Computed values

1. Ga₂InPd₂ (P3̄m1, No. 164): DFT (r2SCAN) Bader partial charge averaged over Pd sites -0.73 e, Bader partial charge averaged over In sites 0.68 e, Bader partial charge averaged over Ga sites 0.39 e
2. Cd(H₂PO₄)₂·2H₂O (P2₁/c, No. 14): r²SCAN+rVV10 Bader partial charge averaged over Cd sites 1.45 e, Bader partial charge averaged over H sites 0.66 e, Bader partial charge averaged over P sites 3.88 e, Bader partial charge averaged over O sites -1.45 e
3. Pd3Pt3B2 (Cmcm): DFT (r2SCAN) Bader partial charge averaged over Pd sites 0.01 e, Bader partial charge averaged over Pt sites -0.32 e, Bader partial charge averaged over B sites 0.47 e
4. Li4VBr6F (Cm): r²SCAN+U+rVV10 Bader partial charge averaged over Li sites 0.91 e, Bader partial charge averaged over V sites 1.65 e, Bader partial charge averaged over Br sites -0.72 e, Bader partial charge averaged over F sites -0.94 e
5. Al₄C₃NV₈ (P3̄m1, No. 164): DFT (r2SCAN) Bader partial charge averaged over V sites 1.01 e, Bader partial charge averaged over Al sites -0.28 e, Bader partial charge averaged over C sites -1.76 e, Bader partial charge averaged over N sites -1.71 e
6. Ba₂Br₆Cd (P2₁/c, No. 14): r²SCAN+rVV10 Bader partial charge averaged over Ba sites 1.58 e, Bader partial charge averaged over Cd sites 1.06 e, Bader partial charge averaged over Br sites -0.70 e
7. AsFe₅ (C2/m, No. 12): DFT (r2SCAN) Bader partial charge averaged over Fe sites 0.14 e, Bader partial charge averaged over As sites -0.69 e
8. MoNbTa (I4mm, No. 107): DFT (r2SCAN) Bader partial charge averaged over Ta sites 0.24 e, Bader partial charge averaged over Nb sites 0.37 e, Bader partial charge averaged over Mo sites -0.61 e
9. Ir₆Mg₅Ta (Immm, No. 71): DFT (r2SCAN) Bader partial charge averaged over Mg sites 1.62 e, Bader partial charge averaged over Ta sites 1.68 e, Bader partial charge averaged over Ir sites -1.63 e
10. Cl₃LiRbTl (P2₁/m, No. 11): r²SCAN+rVV10 Bader partial charge averaged over Rb sites 0.86 e, Bader partial charge averaged over Li sites 0.90 e, Bader partial charge averaged over Tl sites 0.72 e, Bader partial charge averaged over Cl sites -0.82 e
11. Ga₂TaZr₂ (P4/mbm, No. 127): DFT (r2SCAN) Bader partial charge averaged over Zr sites 1.35 e, Bader partial charge averaged over Ta sites 0.02 e, Bader partial charge averaged over Ga sites -1.36 e
12. DyLiSe₂ (R3̄m, No. 166): DFT (r2SCAN) Bader partial charge averaged over Li sites 0.91 e, Bader partial charge averaged over Dy sites 1.88 e, Bader partial charge averaged over Se sites -1.40 e
13. Cs₈Sb₂Te (Immm, No. 71): r²SCAN+rVV10 Bader partial charge averaged over Cs sites 0.66 e, Bader partial charge averaged over Sb sites -1.89 e, Bader partial charge averaged over Te sites -1.47 e
14. Ag₂GaSc₃ (P4/mmm, No. 123): DFT (r2SCAN) Bader partial charge averaged over Sc sites 1.50 e, Bader partial charge averaged over Ag sites -1.50 e, Bader partial charge averaged over Ga sites -1.49 e
15. AuGaTe₂ (P1, No. 1): r²SCAN+rVV10 Bader partial charge averaged over Au sites -0.34 e, Bader partial charge averaged over Ga sites 0.73 e, Bader partial charge averaged over Te sites -0.19 e
16. ordered Hf₁.₅Ti₀.₅Sb (Immm, No. 71): DFT (r2SCAN) Bader partial charge averaged over Hf sites 0.99 e, Bader partial charge averaged over Ti sites 0.77 e, Bader partial charge averaged over Sb sites -1.87 e
17. Ag₂Ba₂Pd (C2/m, No. 12): DFT (r2SCAN) Bader partial charge averaged over Ba sites 1.22 e, Bader partial charge averaged over Pd sites -0.97 e, Bader partial charge averaged over Ag sites -0.74 e
18. corundum-type indium oxide: DFT (r2SCAN) Bader partial charge averaged over In sites 1.95 e, Bader partial charge averaged over O sites -1.30 e
19. AtInS (P2₁/c, No. 14): r²SCAN+rVV10 Bader partial charge averaged over In sites 1.23 e, Bader partial charge averaged over S sites -0.89 e, Bader partial charge averaged over At sites -0.34 e
20. B₃MnMo (Cmcm, No. 63): DFT (r2SCAN) Bader partial charge averaged over Mo sites 1.05 e, Bader partial charge averaged over Mn sites 0.72 e, Bader partial charge averaged over B sites -0.59 e
21. CoK₆Se₄ (P6₃mc, No. 186): r²SCAN+rVV10 Bader partial charge averaged over K sites 0.78 e, Bader partial charge averaged over Co sites 0.76 e, Bader partial charge averaged over Se sites -1.36 e
22. Cl₄ISb (P1, No. 1): r²SCAN+rVV10 Bader partial charge averaged over Sb sites 1.65 e, Bader partial charge averaged over I sites 0.39 e, Bader partial charge averaged over Cl sites -0.51 e
23. Zr3TiN4 (Pm-3m): DFT (r2SCAN) Bader partial charge averaged over Zr sites 2.04 e, Bader partial charge averaged over Ti sites 1.70 e, Bader partial charge averaged over N sites -1.95 e
24. Sc2Ti2SbAs (I4mm): DFT (r2SCAN) Bader partial charge averaged over Sc sites 1.43 e, Bader partial charge averaged over Ti sites 0.64 e, Bader partial charge averaged over Sb sites -2.07 e, Bader partial charge averaged over As sites -2.07 e